[DFT-HSE06] terbium-doped HfO₂ in the polar Pca2_1 phase, Tb on 12.5% of cation sites with compensating V_O on 3.12% of O sites, mechanically free, single Hf₂₈Tb₄O₆₂ SQS, monodomain, long axis as 1, polarization as 3, sign of P taken from the fluorite reference (remark: not checked against measurements): elastic constant C44 = 80 GPa, elastic constant C55 = 59 GPa, elastic constant C66 = 102 GPa
[LAK on r2SCAN geometries] a-InGaZnO (In:Ga:Zn = 1:3:6), O atom (neighbours Ga at 1.83 Å (which has 3 O), Ga at 2.04 Å (5 O), In at 2.17 Å (5 O), Zn at 2.39 Å (5 O); 3.08 Å from the defect) at an O vacancy (charge +1; the missing O was bonded to 2 Ga and 1 Zn; nearest metals Ga at 1.7 Å, Ga at 1.8 Å, Zn at 2.6 Å, Zn at 3.2 Å and Ga at 3.3 Å) (remark: not checked against measurements; a learned potential made the glass; this form is never the stable one in HSE06): A_iso(¹⁷O) = -23.5 MHz, principal value of A(¹⁷O) with the smallest magnitude = -10.5 MHz, ¹⁷O HFC tensor principal value of intermediate magnitude = -11.2 MHz, principal ¹⁷O hyperfine coupling constant of largest magnitude = -48.9 MHz
[B2GP-PLYP-D3(BJ)//ωB97X-D3(BJ)] dipolar dissociation (DD) channel e⁻ + InCl₂(NH₃) → Cl⁻ + [InCl(NH₃)]⁺ + e⁻ (gas phase) (remark: not checked against measurements): thermochemical threshold Eth(0 K) = 6.87 eV
[LAK on r2SCAN geometries] amorphous ternary oxide containing indium and zinc in a mole ratio of 1 to 2, Zn atom (bonded to 3 O; to 4 O without the defect; 2.00 Å from the defect) at an O vacancy (charge 0; the missing O was bonded to 2 In and 3 Zn; nearest metals Zn at 2.0 Å, In at 2.0 Å, Zn at 2.1 Å, In at 2.2 Å and Zn at 2.5 Å) (remark: such values missed their lab check; a learned potential made the glass; it may ionize in a larger cell): ⁶⁷Zn C_Q = 17.2 MHz
[RPBE-D3//r2SCAN+rVV10] H₂S/H/Si₀.₅Ge₀.₅(100)-(2×1) with 1 ML H, i.e. one H per surface dimer atom, molecularly adsorbed at 0.82 per nm² (remark: not checked against measurements; one random arrangement of the alloy): binding energy to the surface (negative if bound) = -0.22 eV
[harmonic transition-state theory on optB88-vdW//rev-vdW-DF2] *CCCHO + *O → *CCCO + *OH on Rh(211) (remark: the same calculation in rev-vdW-DF2 missed its lab check on barriers): log10(kf/s⁻¹) at 200 °C, per site at unit coverages = 1.2, log10(kf/s⁻¹) at 300 °C, per site at unit coverages = 3.3, log10(kf/s⁻¹) at 400 °C, per site at unit coverages = 4.7, 300 °C reverse rate constant per site at unit coverages, log10(k/s⁻¹) = -1.7
[DFT-HSE06] wurtzite ZnO (space group P6₃mc), V_O–V_Zn pair, ground-state configuration in each charge state (remark: not checked against measurements): ΔEf (q = 0) at a hydrostatic volume change ΔV/V0 = -1.5% = 107 meV, ΔEf (q = 0) at a hydrostatic volume change ΔV/V0 = +1.5% = -127 meV, strain-induced shift in formation energy under -2% in-plane biaxial strain on (001), charge state q = 0 = 126 meV, strain-induced shift in formation energy under +2% in-plane biaxial strain on (001), charge state q = 0 = -258 meV, strain-induced shift in formation energy for the lowest-energy defect orientation, uniaxial stress along [100], -1% strain, q = 0 = 23 meV, strain-induced shift in formation energy for the lowest-energy defect orientation, uniaxial stress along [100], +1% strain, q = 0 = -33 meV
[r2SCAN+rVV10] amorphous SiO₂ with 4.1 OH/nm², band of the rock of CH3 bonded to Si (mixed with the antisymmetric Si-C stretch of CH3 bonded to Si; the 3rd highest in wavenumber of 3 such; one mode per cell) at the reacting site before the step O-H* + O-SiMe2(NMe2)* → (O)2SiMe2* + HNMe2 (earlier: SiMe2(NMe2)2 binds at O-H and loses NMe2 as HNMe2), cell area 1.5 nm² (remark: not checked against measurements; one small patch, and a learned potential made the glass): infrared intensity per cell for polarization perpendicular to the surface = 0.0 km/mol
[DFT-HSE06] a vacancy of P beside a vacancy of P across the layer in free-standing monolayer phosphorene (remark: depends on the cell's size; not checked against measurements): binding energy for neutral pair from neutral constituents (energy cost of separating the pair) = 1.23 eV
[ωB97X-D3(BJ)] gas-phase reaction Hf(N(CH3)2)3Cp + Si(NH2)4 → Hf(NHSi(NH2)3)(N(CH3)2)2Cp + HN(CH3)2, second reactant: a molecular model of an amino group; surface modeled: silicon nitride: newly formed H–N bond distance in product 2 = 1.01 angstrom, Mayer's bond order for the new hydrogen-nitrogen bond in the second-listed product = 0.98
[DFT-r2SCAN] fluorine impurity at the CSL Σ3 (111)[11̄0] symmetric tilt boundary in face-centred cubic copper, Γ = 1/0.66 atoms/nm² (remark: this method missed its lab check): ΔE_seg for the most stable segregation site, bulk Cu substitutional reference (negative = attractive) = 0.00 eV
[RPBE//rev-vdW-DF2] Rh₂Si (space group Pnma), (101) surface plane, outer planes as cut: Si/Si/Rh/Rh at depths of 0.0/1.0/1.3/1.5 Å, axes: 5.5 × 3.9 × 7.4 Å (remark: not checked against measurements): vacuum work function = 4.59 eV